First-principles data

Mg3CdO4 [Pm-3m] / PBE / cell parameter a: 4.436 Å / crystal density: 4.742 g cm⁻³ / nearest-neighbor distance averaged over all atoms: 2.218 Å / distance from cadmium to the closest atom in its first coordination shell: 2.218 Å / longest center-to-vertex distance in the Cd coordination polyhedron: 2.218 Å
GeZr3O8 [Pmmm, #47] / r²SCAN / crystal density: 6.235 g cm⁻³ / nearest-neighbor distance averaged over all atoms: 2.125 Å / cell parameter a: 3.574 Å / unit-cell parameter b: 5.020 Å / length of lattice vector c: 7.041 Å / avg. NN distance at the Ge site (8 neighbors): 2.105 Å
ZrGeO4 [Cmmm, #65] / PBE / ΘD (elastic): 630.4 K
ordered W0.6Mo0.4Si2 [Fmmm, #69], +3% [100] uniaxial strain / PBEsol / V/N: 14 Å3/atom
WC-type MoP, biaxially strained by +2% in the (10-10) plane / PBE / lowest optical phonon frequency at Γ (imaginary shown as negative): 369.3 cm⁻¹
AlCl3, sheet, ε_biax = +3% in plane / PW91 (remark: without LO-TO splitting) / highest-frequency Γ mode without LO–TO splitting: 460 cm⁻¹
TiVP2 [Imm2], +1.6% biaxial strain in the (010) plane / PBEsol (remark: doubtful: the smearing may have much effect on the result) / electronic density of states near the Fermi level (within about 0.2 eV): 0.962 states/eV per atom / average Fermi velocity: 1.765 10⁵ m/s / maximum atom-resolved spin moment: 0.000 μ_B
ordered Hg0.5Zn0.5S [P63mc, #186], +0.8% [11-20] uniaxial strain / HSE06@PBE / computed bandgap energy: 1.4 eV
ordered Cd0.5Zn0.5Se0.5S0.5 [Pmm2, #25], biaxially strained by -1% in the (001) plane / PBE / longest center-to-vertex distance in the Zn coordination polyhedron: 2.480 Å / strain perpendicular to the (001) plane: 1.235 %
Cr3SiO8 [Pmmm, #47], +1.6% [001] uniaxial strain / PBE / V/N: 9 Å3/atom
Cd3CoNiO6 [R-3c, #167] / r²SCAN / magnetization M: 0.1 μB per atom
Sr2HgB2O6 [R-3m, #166], biaxially strained by -1% in the (0001) plane / PBE (remark: doubtful) / hole effective mass (harmonic mean over directions): 1.316 m_e